First-principles data

Formula & Space group & System & Method & Result \\
\hline
Cu2 In1 Mg1 & #194 & silver-for-copper substitution, 1 in 12 & r²SCAN+rVV10 & D(E) averaged from about 0.4 eV below to about 0.4 eV above E$_{F}$ 0.266 states/eV per atom \\
Ca4 Sr3 Zn1 & #123 & neutral antisite calcium on the strontium sublattice (site 1 of 2), 32-atom cell & DFT (r2SCAN) & D(E) averaged from about 0.4 eV below to about 0.4 eV above E$_{F}$ 1.088 states/eV per atom \\
YIrBi & P31m & Hf substituting for Y, 1 in 9 & DFT (r2SCAN) & D(E) averaged from about 0.4 eV below to about 0.4 eV above E$_{F}$ 0.420 states/eV per atom \\
Ba4 Mg3 & #139 & lanthanum-for-barium substitution (4-fold site), 1 in 20 & DFT-PBEsol & D(E) averaged from about 0.4 eV below to about 0.4 eV above E$_{F}$ 1.055 states/eV per atom \\
Ag3 Co1 Cu4 & #160 & zinc-for-copper substitution (next to 6 Ag and 6 Cu), 6.25% Zn & DFT-PBEsol & D(E) averaged from about 0.4 eV below to about 0.4 eV above E$_{F}$ 0.497 states/eV per atom; degree of spin polarisation around E$_{F}$ -42.36 %; total magnetization of the cell 6.583 Bohr magnetons; maximum site-projected spin moment 1.682 Bohr magnetons \\
Sc4HfN5 & Immm & B substituting for N (site 3 of 3), 10% B & hybrid DFT (HSE06) & D(E) averaged from about 0.4 eV below to about 0.4 eV above E$_{F}$ 0.123 states/eV per atom \\
Bi1 La3 N1 P1 & #11 & - & DFT (r2SCAN) & D(E) averaged from about 0.4 eV below to about 0.4 eV above E$_{F}$ 0.101 states/eV per atom \\
Au1 In2 & #225 & lutetium-for-indium substitution, 1 in 16 & PBEsol+U & D(E) averaged from about 0.4 eV below to about 0.4 eV above E$_{F}$ 0.355 states/eV per atom \\
Ba3 In7 Mg2 & #12 & neutral missing indium atom (7-fold site), 36-atom cell & r²SCAN+SOC & D(E) averaged from about 0.4 eV below to about 0.4 eV above E$_{F}$ 0.440 states/eV per atom \\
Ir4 La2 Sb1 Sn3 & #115 & - & DFT (r2SCAN) & D(E) averaged from about 0.4 eV below to about 0.4 eV above E$_{F}$ 0.456 states/eV per atom \\
Nb14 Rh1 Ta1 & #123 & neutral missing niobium atom (site 4 of 5), 32-atom cell & hybrid DFT (HSE06) & D(E) averaged from about 0.4 eV below to about 0.4 eV above E$_{F}$ 0.844 states/eV per atom \\
Ni2In3 & P-3m1 & - & r²SCAN-L & D(E) averaged from about 0.4 eV below to about 0.4 eV above E$_{F}$ 0.348 states/eV per atom \\